Calculated properties

H2(ads) → 2 H(ads) on Al/Ir-terminated IrAl(110), N(CH3)2 precoverage 2.9 nm⁻² (slab area 1.02 × 10⁻¹⁴ cm² per cell) was studied in RPBE//rev-vdW-DF2 (remark: the saddle is mainly another motion than the bond's breaking), where its transition-state energy relative to the adsorbed reactant equals 0.33 eV, its E_TS − E(separately adsorbed products) equals 1.57 eV and its E_a,app (from the gas-phase reactant) equals 0.33 eV.

Within r²SCAN+rVV10//rev-vdW-DF2, the reaction Ni(dmap)2* → Ni(CH3N(CH3)CH2C(CH3)O)(dmap)* + H* on Ni/Si-terminated NiSi(111) precovered with 1.3 dmap per nm² (1.54 nm² cell, dmap: 1-dimethylamino-2-propoxide) (remark: the same calculation in rev-vdW-DF2 missed its lab check on clean surfaces' barriers; the barrier may be far too high, as the path may not begin at the reactant's lowest pose) is found to have a transition-state energy relative to the adsorbed reactant of 2.21 eV and an E_a,app (from the gas-phase reactant) of -2.29 eV.

Within optB88-vdW//rev-vdW-DF2, the reaction HfH(cyclo[CCHCHCHCH])(NH)* → Hf(cyclo[CCHCHCHCH])(NH)* + H* on Hf/N-terminated HfN(100) (remark: the same calculation in rev-vdW-DF2 missed its lab check) is found to have a transition-state energy relative to the adsorbed reactant of 1.28 eV.

the reaction Ru(dmbd)(CO)3* → Ru(CO)3* + dmbd* on Al-terminated RuAl(100) precovered with 1.9 CH3CH(CH2)CH3 per nm² (1.61 nm² cell, dmbd: 2,3-dimethylbutadiene) was studied in optB88-vdW//rev-vdW-DF2 (remark: the same calculation in rev-vdW-DF2 missed its lab check on clean surfaces' barriers; DFT didn't follow the whole path), where its transition-state energy relative to the adsorbed reactant equals 0.41 eV.

Within RPBE//rev-vdW-DF2, *CH2CHCHCH2 → *CH2CHCHCH + *H on Ni2Al3(10-11) (Al-terminated) is found to have a transition-state energy relative to the adsorbed reactant of 1.90 eV and an E_a,app (from the gas-phase reactant) of 0.21 eV.

the elementary step HI_ad → H_ad + I_ad on the Ir(111) surface in the presence of 2.9 coadsorbed PF3 per nm² (slab area 1.03 × 10⁻¹⁴ cm² per cell) was studied in optB88-vdW//rev-vdW-DF2 (remark: the same calculation in rev-vdW-DF2 missed its lab check on clean surfaces' barriers; the saddle is mainly another motion than the bond's breaking), where its transition-state energy relative to the adsorbed reactant equals 0.14 eV and its E_TS − E(separately adsorbed products) equals 1.70 eV.

the reaction Mo((CH3)3CN)2(N(CH3)2)2* → Mo(CH3C(CH2)(CH3)N)((CH3)3CN)(N(CH3)2)2* + H* on Mo(110) precovered with 4.6 CO per nm² (1.75 nm² cell) was studied in r²SCAN+rVV10//rev-vdW-DF2 (remark: the same calculation in rev-vdW-DF2 missed its lab check on clean surfaces' barriers), where its transition-state energy relative to the adsorbed reactant equals 0.71 eV and its coverage-induced shift of the transition-state energy from its clean-surface value, both relative to the gas phase equals 0.09 eV.

the reaction Ru(dmbd)(CO)3* → Ru(dmbd)(CO)2* + CO* on Ru(10-15) precovered with 5.9 O per nm² (1.69 nm² cell, dmbd: 2,3-dimethylbutadiene) was studied in RPBE//rev-vdW-DF2 (remark: the search may have missed a lower arrangement of the layer), where its transition-state energy relative to the adsorbed reactant equals 0.11 eV and its E_a,app (from the gas-phase reactant) equals -0.13 eV.

Within optB88-vdW//rev-vdW-DF2, *CH3N(CH2)CH2 → *CH2N(CH2)CH2 + *H over Pt(111) (remark: the same calculation in rev-vdW-DF2 missed its lab check) is found to have a transition-state energy relative to the adsorbed reactant of 0.73 eV.

Within r²SCAN+rVV10//rev-vdW-DF2, *AlClI → *AlI + *Cl on NiAl(100) (Al-terminated) (remark: the same calculation in rev-vdW-DF2 missed its lab check) is found to have a transition-state energy relative to the adsorbed reactant of 0.28 eV.

the reaction SiH3N(CH3)2* → SiH2N(CH3)2* + H* on Ru/Si-terminated CsCl-type RuSi(110) precovered with 7.2 Cl per nm² (0.97 nm² cell) was studied in optB88-vdW//rev-vdW-DF2 (remark: the same calculation in rev-vdW-DF2 missed its lab check on clean surfaces' barriers; the surface itself rearranges; the layer rearranges into a higher form than its reference, and a lower one may exist; the barrier may be too high, as the path starts above the reactants' lowest state), where its transition-state energy relative to the adsorbed reactant equals 0.69 eV.

Within RPBE//rev-vdW-DF2, the reaction Co(tmeda)(C2H4)Cl* → Co(tmeda)Cl* + C2H4* on Co(0001) (tmeda: tetramethylethylenediamine) (remark: a bond is so stretched that an adsorbate may be little more than its pieces; only an estimate, as no saddle converged; the top lies below the separated reactants or products) is found to have a transition-state energy relative to the adsorbed reactant of -0.10 eV.

the reaction Al(CH3CH(CH2)CH3)2(dmap)* → Al(CH3CH(CH2)CH3)2* + dmap* on Al/Cu-terminated η2-CuAl(001) (axes b < c < a) (dmap: 1-dimethylamino-2-propoxide) was studied in rev-vdW-DF2 (remark: this method missed its lab check; the barrier may be far too high, as the path may not begin at the reactant's lowest pose), where its transition-state energy relative to the adsorbed reactant equals 1.49 eV and its E_a,app (from the gas-phase reactant) equals -0.80 eV.

Within RPBE//rev-vdW-DF2, the reaction Ti(N(CH3)2)3(Cp)* → Ti(CH3NCH2)(N(CH3)2)2(Cp)* + H* on Si-terminated C54-TiSi2(111) precovered with 3.3 N(CH3)2 per nm² (slab area 1.82 × 10⁻¹⁴ cm² per cell) (remark: the surface itself rearranges; the reactant is unbound in this method, so this means little) is found to have a transition-state energy relative to the adsorbed reactant of 1.71 eV.

Within RPBE//rev-vdW-DF2, the surface reaction HCO(ads) → CH(ads) + O(ads) on Al/Co-terminated CoAl(110) initially covered with Al(CH3) at 3.3 per nm² (slab area 0.91 × 10⁻¹⁴ cm² per cell) (remark: the program warned about an electronic state) is found to have a transition-state energy relative to the adsorbed reactant of 0.45 eV, an E_TS − E(separately adsorbed products) of 1.27 eV and a coverage-induced shift of the transition-state energy from its clean-surface value, both relative to the gas phase of -0.05 eV.

the reaction CoCl2* → CoCl* + Cl* on Co/Si-terminated CoSi(100) precovered with 20.5 Co per nm² (1.17 nm² cell) was studied in rev-vdW-DF2 (remark: this method missed its lab check on clean surfaces' barriers; it may split as it lands), where its transition-state energy relative to the adsorbed reactant equals 0.10 eV.

*SiH3N(C(CH3)(NCH3))(CH3) → *Me-amd + *SiH3 on CoSi2(110) (Co/Si-term.) (Me-amd: N,N'-dimethylacetamidinate) was studied in optB88-vdW//rev-vdW-DF2 (remark: the same calculation in rev-vdW-DF2 missed its lab check; it probably has a faster way to split; DFT didn't follow the whole path), where its transition-state energy relative to the adsorbed reactant equals 0.12 eV and its E_a,app (from the gas-phase reactant) equals -0.97 eV.

the reaction Ti(CH3CH(CH3)O)* → Ti* + CH3CH(CH3)O* on Si/Ti-terminated Ti5Si3(0001) was studied in r²SCAN+rVV10//rev-vdW-DF2 (remark: the same calculation in rev-vdW-DF2 missed its lab check; run without spin, with rev-vdW-DF2's change with spin added; the program warned about an electronic state), where its transition-state energy relative to the adsorbed reactant equals 0.72 eV.

Within RPBE//rev-vdW-DF2, the reaction TaCpN* → Ta(Cp)* + N* on N-terminated ε-TaN(10-11) (remark: the saddle has no imaginary mode on a rigid slab) is found to have a transition-state energy relative to the adsorbed reactant of 0.93 eV.

*MoOCl3 → *MoOCl2 + *Cl on Mo5Si3(110) (Si-terminated) was studied in RPBE//rev-vdW-DF2 (remark: a bond is so stretched that an adsorbate may be little more than its pieces; the barrier may be too low, as DFT didn't follow the whole path), where its transition-state energy relative to the adsorbed reactant equals 0.16 eV.

Rh(CF3C(O)CC(CF3)O)(CO)2* → Rh(CO)2* + CF3C(O)CC(CF3)O* on Rh(100) was studied in optB88-vdW//rev-vdW-DF2 (remark: the same calculation in rev-vdW-DF2 missed its lab check; only an estimate, as no saddle converged), where its transition-state energy relative to the adsorbed reactant equals 0.55 eV.

SiBrCl2* → SiBrCl* + Cl* on the Sc/Si-terminated ScSi(010) surface (lattice constants c < a < b) was studied in RPBE//rev-vdW-DF2 (remark: the barrier may be too low, as DFT didn't follow the whole path), where its transition-state energy relative to the adsorbed reactant equals 0.09 eV.

the reaction AlH3(N(CH3)3)* → AlH3* + N(CH3)3* on Al-terminated θ-CuAl2(001) precovered with 1.1 hfac per nm² (1.83 nm² cell, hfac: hexafluoroacetylacetonate) was studied in optB88-vdW//rev-vdW-DF2 (remark: the same calculation in rev-vdW-DF2 missed its lab check on clean surfaces' barriers; the saddle has no imaginary mode on a rigid slab), where its transition-state energy relative to the adsorbed reactant equals 1.07 eV and its E_a,app (from the gas-phase reactant) equals -0.91 eV.

the reaction NiCp(NO)* → Ni(NO)* + (Cp)* on Ni-terminated δ-Ni2Si(100) (axes b < a < c) precovered with 5.7 CH3 per nm² (slab area 1.05 × 10⁻¹⁴ cm² per cell) was studied in r²SCAN+rVV10//rev-vdW-DF2 (remark: the same calculation in rev-vdW-DF2 missed its lab check on clean surfaces' barriers; the layer rearranges into a higher form than its reference, and a lower one may exist), where its transition-state energy relative to the adsorbed reactant equals 1.66 eV and its E_a,app (from the gas-phase reactant) equals -0.11 eV.